Computed values

Q: What does r2SCAN meta-GGA give for the Ni-Rh-Cu compound NiRhCu3 (#9)?
A: The density of states at the Fermi level is 0.72 per eV per atom.